First-principles data

bare Mo(110) surface, surface Mo atom (bonded to H and 10 Mo; level with the adsorbate-free surface's top heavy atom; one of 6 alike) beside reacted PH3 (split into P (on Mo) and 3 × H (on Mo)), adsorbed at an areal density of 0.89/nm² | r2SCAN+rVV10 (remark: other products may be lower) | Mo–H bond length: 2.02 angstrom | length of the shortest molybdenum–molybdenum bond: 2.66 angstrom | maximum Mo–Mo bond length: 3.15 angstrom